Simulation summary

## bare Re(0001) surface, surface Re atom (bonded to 9 Re, and to Si of the adsorbate; level with the adsorbate-free surface's top heavy atom; one of 2 alike) beside the adsorbed product of the step SiMe3(NMe2) → SiMe3* + NMe2*, areal coverage of 0.95 per square nanometer
r2SCAN ΔSCF on r2SCAN+rVV10 geometries results
remark: its lab check passed, but had no case like this; the product may have lower forms
core-level Re 4f7/2 binding energy (from the Fermi level, calibrated to one measured line): 40.31 eV
core-level Re 4f7/2 binding-energy shift (relative to the substrate's own line): -0.13 eV
initial-state part of the Re 4f7/2 shift (relative to the substrate's own line): -0.10 eV
final-state (screening) part of the Re 4f7/2 shift (relative to the substrate's own line): -0.03 eV